DFT results

Q: What does rMS-RPBEl give for a neutral In vacancy (site 5 of 5) in In5GaP5As (space group Pmm2, no. 25) (supercell size: 24 atoms, reference: pure elements) (remark: doubtful: it includes the strain energy of another functional's geometry)?
A: The formation energy is 3.17 eV.

Q: What does HSE give for the (010) surface plane of TaVWSi6 (space group Fmm2, no. 42) (slab thickness = 15.8 Å) (remark: doubtful: it includes the strain energy of another functional's geometry)?
A: The specific surface energy is 2.31 J m-2.

Task: estimate the HSE result for a neutral As vacancy in In7P2As2Sb3 (space group I-4m2, no. 119) (simulation box of 28 atoms).
Answer: calculated energy of the lowest unoccupied state relative to the highest occupied state 0.000 eV

Q: What does DFT-LDA give for an atomically thin sheet of Bi2SSe2 (remark: doubtful)?
A: The conduction band minimum below the vacuum level is 5.67 eV.

Task: estimate the r2SCAN+D3(BJ)-ATM result for a neutral Ba vacancy in BaLaNO (space group Pmc21) (32-atom cell, from the pure elements) (remark: doubtful: it relaxed to a cell whose proportions differ from the given one's by over 8%).
Answer: formation energy 5.18 eV

Q: What does r2SCAN+rVV10 give for neutral antisite N on the C sublattice in a sheet of CoC4N2H4Cl2 (simulation box of 26 atoms)?
A: The net spin magnetisation per cell is 7 μB and the largest on-site spin moment is 2.624 μB.

Task: estimate the WC result for MnZn2N3 (space group Cmc21, no. 36) (remark: not the ground state).
Answer: density of states within about 0.4 eV of the Fermi energy 0.302 states/eV per atom, spin polarization near the Fermi level -8.09 % and largest on-site spin moment 1.641 μB

Task: estimate the HSE result for the (010) surface plane of Ba2CaUO6 (space group P21/c, no. 14) (slab thickness = 9.1 Å).
Answer: conduction band minimum below the vacuum level 2.21 eV

Task: estimate the rMS-RPBEl result for a Li-for-Pd substitution (site 2 of 2) in WPd3 (space group I4/mmm, no. 139) (doped with 16.7% lithium).
Answer: density of states within about 0.4 eV of the Fermi energy 0.714 states/eV per atom

Task: estimate the r2SCAN+SOC result for a neutral Ti vacancy (site 1 of 3) in Ti5Pt3 (space group Cmmm, no. 65) (simulation box of 32 atoms).
Answer: density of states within about 0.4 eV of the Fermi energy 1.175 states/eV per atom

Q: What does SevenNet-l3i5 (machine-learned potential) give for a neutral Mo vacancy (next to 4 Mo and 4 W) in W2Mo5 (space group I4/mmm, no. 139) (W-rich case, periodic cell with 35 atoms)?
A: The formation energy is 3.16 eV.

Task: estimate the HSE result for the (11-20) surface plane of CsScS2 (space group P63/mmc, no. 194) (slab thickness = 9.6 Å).
Answer: specific surface energy 0.40 J m-2

Q: What does HSE12s give for neutral antisite Ta on the Pd sublattice (site 3 of 4) in MgTa2Pd9 (space group P4/mmm, no. 123) (simulation box of 24 atoms)?
A: The density of states within about 0.4 eV of the Fermi energy is 0.288 states/eV per atom.

Task: estimate the MGGAC result for an atomically thin sheet of RhTeBr (space group P3m1, no. 156) (2-layer).
Answer: calculated direct gap E_g,dir 1.567 eV

Task: estimate the r²SCAN result for La8GeSe4S3 (space group R-3m).
Answer: density of states within about 0.4 eV of the Fermi energy 0.483 states/eV per atom

Q: What does GGA-PBEsol give for the (110) surface plane of Fe4CoGa (space group P4/mmm, no. 123) (slab thickness = 8.1 Å)?
A: The work function φ is 4.85 eV.